LiRuP3 [P6_3/mmc]; r2SCAN; formation energy: -0.39 eV/atom
LiCoSbO4 [P2_1/m]; r²SCAN+U; formation energy: -1.68 eV/atom
Na2SiH6 [P-3m1]; r2SCAN; formation energy: -0.14 eV/atom
CsK2Au3As2 [R-3m]; r²SCAN+rVV10; formation energy: -0.58 eV/atom
LuBeSi [P6_3/mmc]; r2SCAN; formation energy: -0.66 eV/atom
EuYbPCl [R3m]; r2SCAN; formation energy: -1.92 eV/atom
WCoB [P-62m], no spin; r2SCAN; formation energy: -0.26 eV/atom
NbNiGa [Cmcm]; PBE; formation energy: -0.38 eV/atom
SrPtO3 [Cmcm]; r2SCAN; formation energy: -1.72 eV/atom
Mg2CdBi2 [P-3m1]; r2SCAN; formation energy: -0.15 eV/atom
ScRh3B [Pmm2]; PBEsol; formation energy: -0.71 eV/atom
Mn2PSe [C2]; r²SCAN+rVV10; formation energy: -0.49 eV/atom
TlI2 [P-3m1]; r²SCAN+rVV10; formation energy: -0.38 eV/atom
orthorhombic BaVS3 [Cmc2_1]; r²SCAN+rVV10; formation energy: -1.69 eV/atom
Re4Os5Pd [Cm], no spin; r2SCAN; formation energy: -0.03 eV/atom
CsVN2 [Cmce]; r2SCAN; formation energy: -0.94 eV/atom